Calculated properties

Formula; System; Theory; Remark; Result
amorphous Al2O3 surface bearing 7.2 OH groups per nm²; "reaction OctPO3H2 → C8H18O3P* + H* (by O-H scission; OctPO3H2 = octylphosphonic acid), 2.22 nm² supercell"; optB88-vdW//r²SCAN+rVV10; "not checked against measurements; one patch of a glass that a learned potential made; other bonds change too; the slab has a lower form"; ΔE_r for forming the adsorbed products from the non-interacting reactants, with the surface annealed -2.87 eV
GaF3(01-12) at its fivefold site; ligand transfer F* + AlCl(CH3)2 → CH3* + AlFCl(CH3), which hands CH3 to a top Ga atom (originally bonded to 5 F), 2.01 nm² surface cell; r²SCAN+rVV10; not checked against measurements; "adsorption energy before reaction (negative if bound) -2.33 eV; energy change of reaction, separated reactants to products after desorption -0.39 eV; energy of the adsorbed product state with respect to the separated reactants -2.82 eV; product desorption energy 2.43 eV"
Hf(NH)F3 on the mixed hafnium/nitrogen-terminated HfN (100) surface; -; rev-vdW-DF2; -; internal N-H bond length of the adsorbate 1.02 Å
homogeneous gas-phase silylation step AlH(CH3)2 + Si2H6 → AlH(SiH3)(CH3) + SiH3CH3; -; ωB97X-D3(BJ); -; "Al-Si distance (new bond, first product) 2.44 Å; Al–Si Mayer bond order in the first product (new bond) 0.92; q_Hirshfeld(Al) in product 1 0.47 e; new Si–C bond length in the second product 1.87 Å; Si–C Mayer bond order in the second product (new bond) 1.10; Si Hirshfeld charge (product 2) 0.31 e"
dissociation of gaseous CH2FCF3 into CF3 and CH2F; parent molecule: 1,1,1,2-tetrafluoroethane; r²SCAN-D4//ωB97X-D3(BJ); not checked against measurements; BDE at 0 K 3.79 eV
clean Cu(111); O atom (bonded to C, and to 2 Cu of the surface) of intact adsorbed HCHO, areal coverage of 1.14 per square nanometer; PBEsol ΔSCF on r²SCAN+rVV10 geometries; not checked against measurements; O 1s XPS chemical shift referenced to O bonded to C in the free HCHO molecule after addition of the adsorbate-free surface's work function -4.10 eV
3C-SiC; nickel atom occupying a silicon lattice site, 1×10²⁰ cm⁻³ of defects in the +2 charge state, neglecting phonon-carrier scattering; HSE06 (partly with r²SCAN force constants) + T-matrix and Boltzmann transport; "the same calculation in r2SCAN missed its lab check on dopants that give free carriers; from a small supercell, whose images affect the defect strongly"; "average mass-only phonon-defect scattering rate at 2 THz 0.086 ns⁻¹; average mass-only phonon-defect scattering rate at 3 THz 0.52 ns⁻¹; average mass-only phonon-defect scattering rate at 4 THz 2.2 ns⁻¹; average mass-only phonon-defect scattering rate at 6 THz 29 ns⁻¹; average mass-only phonon-defect scattering rate at 8 THz 110 ns⁻¹; average mass-only phonon-defect scattering rate at 12 THz 43 ns⁻¹"
bare, unpassivated (110) RuAl; "surface Ru atom (bonded to H, 6 Al and 4 Ru; level with the adsorbate-free surface's top heavy atom) beside reacted SiMe3(NHSiMe3) (split into C5H16NSi2 (on Ru) and CH3 (on Ru)), areal coverage of 1.00 per square nanometer"; r²SCAN ΔSCF on r²SCAN+rVV10 geometries; "its lab check passed, but had no case like this; its calibration, in a metal, may not carry over; other products may be lower"; Ru 3d5/2 BE (vs. E_F, one-point calibration to experiment) 278.52 eV
gas-phase reaction WF5(NEt2) → WF5 + NEt2; -; CCSD(T)//PBE0-D3(BJ); not checked against measurements; bond dissociation enthalpy (BDE) at 298 K 320.3 kJ/mol
amorphous InGaZnO_x (In/Ga/Zn molar ratio 5/1/3); "O atom (bonded to 2 In and 1 Ga; 2.66 Å from the defect) at an O vacancy holding one H (charge +1; as H on metal; the missing O was bonded to 3 In and 1 Ga; nearest metals Ga at 1.8 Å, In at 2.2 Å, In at 2.3 Å, In at 2.3 Å and In at 3.4 Å)"; DFT (r2SCAN); "not checked against measurements; a learned potential made the glass; without the cell's charged background, about 0.2 eV higher per unit of positive charge; with the core hole its sign may differ"; "initial-state O 1s core-level binding energy shift relative to the O average in the defect-free film 0.04 eV; O 1s binding energy shift without final-state effects, relative to the same atom in the absence of the defect 0.09 eV"
clean C54-TiSi2(001); N atom (bonded to H and 2 C, and to Ti of the surface) of intact adsorbed pyrrole, areal coverage of 0.64 per square nanometer; r²SCAN on r²SCAN+rVV10 geometries; "the thin slab distorts; the surface is metastable, as it has a lower form"; "ground-state Bader charge of N -1.25 e; Bader atomic charge q(N) in the core-hole final state, hole charge counted -1.22 e; screening electrons gained by the adsorbate with the core hole (Bader count, which overstates charge transfer) 0.51"
gas-phase dissociative ionization e⁻ + GaH2(OtBu) → GaH(OtBu) + H⁺ + 2 e⁻; -; ωB97M-V//ωB97X-D3(BJ); not checked against measurements; 0 K thermochemical threshold energy 16.78 eV